[scalar-relativistic r2SCAN] homonuclear pair of neutral iridium atoms in isolation, lowest electronic state found, relative to the separate atoms (remark: not checked against measurements): energy relative to the separated atoms at R = 0.45 Å = 7773.1 eV, energy relative to the separated atoms at R = 0.5 Å = 5429.5 eV, energy relative to the separated atoms at R = 0.6 Å = 2766.0 eV, energy relative to the separated atoms at R = 0.7 Å = 1522.2 eV, energy relative to the separated atoms at R = 0.8 Å = 872.8 eV, energy relative to the separated atoms at R = 0.9 Å = 513.4 eV
[scalar-relativistic MP2] Cr + I system (two neutral atoms in free space), lowest electronic state found, relative to the separate atoms (remark: not checked against measurements): energy relative to the separated atoms at R = 1.6 Å = 13.25 eV, energy relative to the separated atoms at R = 1.8 Å = 3.915 eV, energy relative to the separated atoms at R = 2 Å = -0.446 eV, energy relative to the separated atoms at R = 2.2 Å = -2.326 eV
[scalar-relativistic CCSD(T)] In + Sb system (two neutral atoms in free space), lowest electronic state found, relative to the separate atoms (remark: not checked against measurements; less sure, as one determinant describes the pair poorly): energy relative to the separated atoms at R = 0.9 Å = 457.3 eV
[scalar-relativistic MP2] F + Na system (two neutral atoms in free space), lowest electronic state found, relative to the separate atoms (remark: not checked against measurements): energy relative to the separated atoms at R = 0.4 Å = 504.9 eV, energy relative to the separated atoms at R = 0.45 Å = 360.0 eV, energy relative to the separated atoms at R = 0.5 Å = 261.5 eV, energy relative to the separated atoms at R = 0.6 Å = 146.0 eV, energy relative to the separated atoms at R = 0.7 Å = 88.49 eV, energy relative to the separated atoms at R = 0.8 Å = 58.63 eV
[scalar-relativistic LDA] Al + Ru system (two neutral atoms in free space), lowest electronic state found, relative to the separate atoms (remark: not checked against measurements): energy relative to the separated atoms at R = 1.8 Å = -2.051 eV, energy relative to the separated atoms at R = 2 Å = -3.442 eV
[scalar-relativistic CCSD(T)] Ne + Nb system (two neutral atoms in free space), lowest electronic state found, relative to the separate atoms (remark: not checked against measurements): energy relative to the separated atoms at R = 0.7 Å = 268.2 eV, energy relative to the separated atoms at R = 0.8 Å = 160.4 eV, energy relative to the separated atoms at R = 0.9 Å = 101.2 eV, energy relative to the separated atoms at R = 1 Å = 66.44 eV, energy relative to the separated atoms at R = 1.1 Å = 44.42 eV, energy relative to the separated atoms at R = 1.2 Å = 29.80 eV
[scalar-relativistic CCSD(T)] B + Zn system (two neutral atoms in free space), lowest electronic state found, relative to the separate atoms (remark: not checked against measurements): energy relative to the separated atoms at R = 0.8 Å = 62.28 eV, energy relative to the separated atoms at R = 0.9 Å = 39.64 eV, energy relative to the separated atoms at R = 1 Å = 26.00 eV, energy relative to the separated atoms at R = 1.1 Å = 17.26 eV, energy relative to the separated atoms at R = 1.2 Å = 11.43 eV, energy relative to the separated atoms at R = 1.3 Å = 7.505 eV
[scalar-relativistic CCSD(T)] Si + Bi system (two neutral atoms in free space), lowest electronic state found, relative to the separate atoms (remark: not checked against measurements; lacks spin-orbit coupling, which matters here): energy relative to the separated atoms at R = 1.6 Å = 11.06 eV, energy relative to the separated atoms at R = 1.8 Å = 2.935 eV, energy relative to the separated atoms at R = 2 Å = -0.726 eV, energy relative to the separated atoms at R = 2.2 Å = -2.083 eV